Computed values

At the r2SCAN level, an O atom (bonded to 2 In, 1 Ga and 1 Zn; 3.28 Å from the defect) at interstitial H (charge -1; as a hydroxyl; nearest metals Zn at 2.6 Å, Zn at 2.7 Å, In at 2.7 Å, Ga at 3.1 Å and Ga at 3.3 Å) in amorphous InGaZnO4 (remark: not checked against measurements; a learned potential made the glass; metals trap two of the electrons, and in HSE06 such forms are almost never as stable as charge +1; includes a lasting rearrangement of the glass; without the cell's charged background, about 0.2 eV higher per unit of positive charge; with the core hole its sign may differ) shows an O 1s binding energy shift in the initial-state approximation, relative to the O mean in the pristine film of 0.53 eV and a change in the atom's initial-state O 1s binding energy on introducing the defect of 0.09 eV. According to r²SCAN+rVV10, Ge2H6 adsorbed on dehydrated a-SiO2 (1.4 free OH nm⁻², strained and exposed Si) (simulation cell cross-section 1.45 nm²) (remark: one patch of a glass that a learned potential made; the slab has a lower form) has a d(Ge_ads–O_surf), shortest of 3.30 Å and a Bader charge of the adsorbate of 0.03 e.